[r2SCAN with semicore states] a-InGaZnO4 (cooling rate 3 K/ps), O atom (bonded to 1 In, 1 Ga and 2 Zn at 1.86 to 2.51 Å), quenched structure 2, no defects (remark: such values missed their lab check; a learned potential made the glass): ¹⁷O C_Q = -2.00 MHz